First-principles data

crystal & case & functional & remark & segregation energy, E$_{seg}$ = E(segregated) − E(most stable site in bulk Cu) [eV] \\
\hline
interstitial O at the asymmetric 35.4° grain boundary (1 -4 1)/(-11 -4 5) (Σ27) in fcc Cu & site ranked 12 of 91 from the most stable by a learned potential, 1.23 solute atoms per nm² & GGA-PBEsol & not checked against measurements; the solute changed the boundary's structure & -1.00 \\